- HgZnSeS (space group Cc): DSH computed minimum direct energy gap 1.520 eV
- WRu5Si4 (space group P4/mmm): r2SCAN+SOC (remark: doubtful: it includes the strain energy of another functional's geometry) E$_{form}$ -0.54 eV per atom
- SiGe (space group I2$_{1}$2$_{1}$2$_{1}$): HSE12 computed minimum direct energy gap 1.429 eV
- InGaGe$_{2}$O$_{7}$ (space group Imma): rev-vdW-DF2 (remark: doubtful: it includes the strain energy of another functional's geometry) mixing energy relative to In$_{2}$Ge$_{2}$O$_{7}$ and Ga$_{2}$Ge$_{2}$O$_{7}$ in the Fd$\bar{3}$m structure -4.164 meV atom⁻¹
- SbTe$_{2}$ (space group C2/m): r²SCAN E$_{form}$ -0.06 eV per atom
- Cu$_{2}$CdPbS$_{2}$Se$_{2}$ (space group C2): GGA-PBEsol E$_{form}$ -0.30 eV per atom
- Si$_{2}$Te$_{3}$S (space group Cm): rVV10 cell volume per atom 32.9 Å³/atom
- CsNaPo (space group P4/nmm): GGA-PBEsol computed bandgap 1.37 eV
- Ga$_{5}$Al$_{3}$Sb$_{4}$As$_{4}$ (space group Amm2), uniaxial strain ε = -1.5% along [100]: PET-OMat-S (machine-learned potential) cell volume per atom 26.6 Å³/atom
- CuMn2As2O8 (space group P-1): TPSSh max. atomic spin moment m$_{s}$ 4.566 μ_B
- Ga$_{7}$P$_{2}$Bi$_{3}$Sb$_{2}$ (space group R3m): PET-MAD-S 1.6 (machine-learned potential) lowest Γ-point phonon frequency excluding acoustic modes (imaginary reported as negative) 24.83 1/cm
- Y$_{4}$N$_{3}$ (space group I4/mmm): WC N(E) within ~0.2 eV of E$_{F}$ 0.354 states/eV per atom